Calculated properties

Mo_4 cluster on the clean m-HfO$_{2}$($\bar{1}$11) surface, unreacted adsorbed state by HSE06+D3(BJ)//r2SCAN+rVV10 (remark: the same calculation in r2SCAN+rVV10 missed its lab check; the program warned about an electronic state) => energy of the heaped or upright form less the flat-lying form 0.11 eV
WOBr$_{2}$/W(110) adsorption system by r2SCAN+rVV10//rev-vdW-DF2 (remark: the same calculation in rev-vdW-DF2 missed its lab check on binding energies; some starts fell apart, so it may be short-lived) => harmonic ΔG$_{ads}$ at 200 °C, 10 Pa -4.13 eV, harmonic ΔG$_{ads}$ at 300 °C, 10 Pa -3.83 eV, harmonic ΔG$_{ads}$ at 400 °C, 10 Pa -3.53 eV
cubic aluminium arsenide, interstitial hydrogen, at the global minimum of its migration energy profile by HSE06 (remark: not checked against measurements) => lowest eigenvalue of the elastic dipole tensor in charge state +1, with the Fermi level at the VBM (positive for lattice expansion) 3.9 eV, intermediate principal double-force moment of the defect (elastic dipole, positive = expansive), charge +1, Fermi level at the top of the valence band 3.9 eV, largest eigenvalue of the defect force-dipole tensor at charge +1, with the Fermi level at the valence band edge (positive when the defect expands the lattice) 7.2 eV
amorphous Si$_{3}$N$_{4}$ with surface densities of 4.3 NH$_{2}$ and 4.3 NH per nm², reaction [C6H4N3]* + Ru(tmm)(CO)3 → [C6H4N3]Ru(tmm)(CO)2* + CO (Ru(tmm)(CO)3 = tricarbonyl(trimethylenemethane)ruthenium) at a full inhibitor layer of benzotriazole (bound by benzotriazole + NH2* → C6H4N3* + NH3; 3.4 per nm²), less one molecule per cell,, A = 1.16 nm² per cell by optB88-vdW//r2SCAN+rVV10 (remark: not checked against measurements; its edge-sharing tetrahedra may be unusually reactive; one patch of a glass that a learned potential made; the slab has a lower form) => reaction energy to the adsorbed products, relative to the separated reactants 0.42 eV, reaction energy including product desorption, relative to the separated reactants 0.43 eV
gaseous HONO, name: nitrous acid by ωB97X-D3(BJ) => zero-point vibrational energy 0.566 eV
a-Al$_{2}$O$_{3}$ with an OH site density of 7.2 sites/nm², reaction [C5H7O2]* + AlMe2(OiPr) → Me* + [C5H7O2]AlMe(OiPr)* (AlMe2(OiPr) = isopropoxodimethylaluminium) at a full inhibitor layer of acetylacetone (enol) (bound by Hacac + OH* → C5H7O2* + H2O; 3.6 per nm²), 1.11 nm² supercell, gas pressure 10 Pa by transition-state theory on ωB97M-V//r2SCAN+rVV10 (remark: not checked against measurements; a higher saddle may lie on the way; an unconfirmed saddle; one patch of a glass that a learned potential made; the slab has a lower form; with estimated vibrations) => log10(k/s⁻¹) from the adsorbed state at 250 °C -8.7
a-SiO$_{2}$ terminated by OH at an areal density of 4.1 nm⁻², band of the Si-O stretch of OH bonded to Si (mixed with the motion of the slab's own bonds; the lower in wavenumber of 2 such; one mode per cell) at the reacting site before the step O-H* + O-Hf(C5H5)(NMe2)2* → (O)2Hf(C5H5)(NMe2)* + HNMe2 (earlier: HfCp(NMe2)3 binds at O-H and loses NMe2 as HNMe2), in-plane cell area of 1.5 nm² by r2SCAN+rVV10 (remark: one small patch, and a learned potential made the glass) => d$_{avg}$ of the bonds involved in the stretching mode 1.633 Å, Cartesian IFC between the bonded atoms in the bond direction 25.1 eV/Å², relative weight of the specified vibration in the band 62 %
amorphous InGaZnO$_{4}$ with a low mass density of 4.75 g cm⁻³, Ga atom (bonded to 4 O; 3.46 Å from the defect) at interstitial H (charge -1; as a hydroxyl; nearest metals Zn at 2.3 Å, Ga at 2.3 Å, In at 2.6 Å, In at 2.8 Å and In at 2.8 Å) by HSE06 on r2SCAN geometries (remark: such values missed their lab check; a learned potential made the glass; it may ionize in a larger cell; metals trap two of the electrons, and in HSE06 such forms are almost never as stable as charge +1; includes a lasting rearrangement of the glass) => ⁷¹Ga quadrupolar coupling constant C_Q 26.7 MHz
gaseous IrCl4, name: iridium tetrachloride by r2SCAN-D4//ωB97X-D3(BJ) => electronic spin-state splitting E$_{doublet}$ − E$_{quartet}$ 0.40 eV
amorphous InGaZnO_x (In/Ga/Zn molar ratio 1/1/2), O vacancy (charge +1; the missing O was bonded to 1 In and 2 Ga; nearest metals Ga at 1.8 Å, In at 2.3 Å, Ga at 3.0 Å, Zn at 3.1 Å and Ga at 3.4 Å) by HSE06 on r2SCAN geometries (remark: not checked against measurements; a learned potential made the glass; it may ionize in a larger cell; this form is never the stable one in HSE06) => rms EPR linewidth ΔB$_{rms}$ (whole pattern, In, Ga and H hyperfine structure) 137.2 mT, second-moment width √M$_{2}$ of the full In, Ga and H ESR hyperfine envelope omitting the nucleus with the largest share of M$_{2}$ 60.6 mT, PR_spin (fraction of cell, ≈160 atoms) 0.054
reaction RuCp2* → Ru(cyclo[CCHCHCHCH])(Cp)* + H* on Ru(0001) precovered with 7.5 H per nm², in-plane cell area 1.59 nm² by harmonic transition-state theory on rev-vdW-DF2 (remark: this method missed its lab check on clean surfaces' barriers; any barrier to entering the layer is left out; may be too fast, as any rise to the separated fragments isn't counted) => log₁₀ of the reaction probability per gas-surface collision at 300 °C, without blocking by the layer 0.0
hydrogen-terminated 4H-SiC(0001) with one Si-H bond per top-layer Si atom, etch step (*C)3SiH + HF(g) → (*C)2SiHF + *CH (HF breaking the Si-C back bond), simulation cell of 0.98 nm² by r2SCAN+rVV10 (remark: on the hexagonally stacked one of this polytype's two terraces) => dipole change Δμ per cell along the outward surface normal (adsorbed-product state minus starting surface) -0.04 e Å